Neutral Ni_{Fe} in Fe2Pt3Ni3 (space group Pmmm) (32 atoms/cell) was studied in r2SCAN, where its mean outward shift of the defect site's first shell of neighbours equals -0.001 Å and its largest shift of a host atom equals 0.018 Å.